First-principles data

InRh2La2 (P4/mbm, #127) by r2SCAN+SOC (remark: doubtful) -> D(E) averaged from about 0.2 eV below to about 0.2 eV above EF 0.530 states/eV per atom
PdRh4Mg5 (P4/mmm, #123) by HSE06 -> D(E) averaged from about 0.2 eV below to about 0.2 eV above EF 0.292 states/eV per atom
WAs (I41md), (110) surface, 3.5 Å film by r2SCAN -> D(E) averaged from about 0.2 eV below to about 0.2 eV above EF 0.829 states/eV per atom
Sn2Ti3N5(1 0 0) slab (C2/m, #12), t_film = 20.0 Å by r2SCAN -> D(E) averaged from about 0.2 eV below to about 0.2 eV above EF 0.212 states/eV per atom
Al4RhYGe2(11-20) slab (R-3m, #166), t_film = 6.1 Å by r2SCAN -> D(E) averaged from about 0.2 eV below to about 0.2 eV above EF 0.394 states/eV per atom
Al7Ta6, (10-11) film, around 13 Å in thickness by PBEsol -> D(E) averaged from about 0.2 eV below to about 0.2 eV above EF 0.641 states/eV per atom
Hf6C3N2O (C2/m), (100) surface, 6.8 Å film by r2SCAN -> D(E) averaged from about 0.2 eV below to about 0.2 eV above EF 0.213 states/eV per atom
GaZn4Ca5 (P4/mmm, #123) by LDA -> D(E) averaged from about 0.2 eV below to about 0.2 eV above EF 0.644 states/eV per atom